{"compound": "hexagonal CsZn4SbO7", "space_group": "P63mc", "method": "r2SCAN meta-GGA", "distance to the next valence band [eV]": 0.00}
{"compound": "Lu2Mo3O12", "space_group": "C2/c", "method": "r2SCAN meta-GGA", "distance to the next valence band [eV]": 0.00}